First-principles data

RuO2 [P42/mnm], Ar trapped at a vacancy of Ru, Ar next to 6 O by r²SCAN (remark: run without spin, though r2SCAN would give the crystal moments) -> energy quantum of the softest of the three localised argon vibrations with the host held fixed 24 meV, Ar LVM energy (middle of 3 modes, fixed host) 37 meV, energy of the highest of the three local vibrational modes of Ar in a frozen host lattice 42 meV
Ru2Al3 [I4/mmm], Ar trapped at a vacancy of Ru, Ar next to 9 Al and 5 Ru by r²SCAN -> energy quantum of the softest of the three localised argon vibrations with the host held fixed 16 meV, Ar LVM energy (middle of 3 modes, fixed host) 24 meV, energy of the highest of the three local vibrational modes of Ar in a frozen host lattice 24 meV